## HfSnGe₂O₈ (Cmmm, No. 65)
hybrid DFT (HSE06) results
calculated widest gap near the Fermi level: 3.737 eV
calculated gap between filled and empty levels: 3.737 eV

## Hf₂Ti₂Cr₃N₇ (R3m, No. 160), As_N (site 6 of 7), 14.3% As
BEEF-vdW results
density of states within about 0.4 eV of the Fermi level: 0.399 states/eV per atom
spin polarisation near the Fermi level: -21.30 %
net spin moment of the cell: 5.113 μB
largest spin moment on one atom: 2.365 μB

## kesterite-type Cu₂ZnSnSe₄, Ga_Sn, 1 in 4
OFR2 results
remark: doubtful: it includes the strain energy of another functional's geometry
substitution energy: -0.6 eV

## Ti₅In₄Al (P4/mmm, No. 123), (101) surface, 5.8 Å film
HSEsol results
density of states within about 0.2 eV of the Fermi level: 0.610 states/eV per atom

## orthorhombic perovskite SrZrO₃ (Pnma, No. 62), Ta_Zr, 1 in 8
r2SCAN+D3(BJ) results
substitution energy: 2.6 eV

## Sn₆Ge₃Si₅ (Cm, No. 8), Al_Sn (site 3 of 6), 1 in 18
r2SCAN+D3(BJ)-ATM results
substitution energy: 0.0 eV

## V6PtNi (Pm-3), neutral Pt vacancy, 32-atom cell, from the pure elements
PET-OMat-S (machine-learned potential) results
formation energy: 4.2 eV

## YScCSe (P63mc), neutral Y interstitial, 32-atom cell
DFT-LDA results
density of states within about 0.4 eV of the Fermi level: 0.272 states/eV per atom

## GaAl₇N₈ (Amm2, No. 38), V_Al× (site 3 of 5), 48-atom cell, from the pure elements
DFT (PBEsol) results
remark: doubtful
formation energy: 8.0 eV

## GeSi₂ (P2/m, No. 10), Sn_Si (next to 2 Ge and 2 Si), 1 in 16
DFT (r2SCAN) results
lattice constant a: 6.808 Å
lattice constant b: 3.931 Å
lattice constant c: 9.627 Å
mean distance from the doped site to its 4 nearest neighbours: 2.534 Å
change in volume per atom: 2.585 %

## Ti₂Sn (P6₃/mmc, No. 194), (101̄0) surface, 16.3 Å film
PET-OMAD-S (machine-learned potential) results
surface energy: 1.8 J/m2

## Zr₂TiNb₃N₆ (P3m1, No. 156), S_N (site 3 of 6), 1 in 24
DFT (r2SCAN) results
lattice constant a: 3.046 Å
lattice constant c: 16.63 Å
mean distance from the doped site to its 6 nearest neighbours: 2.390 Å
change in volume per atom: 2.043 %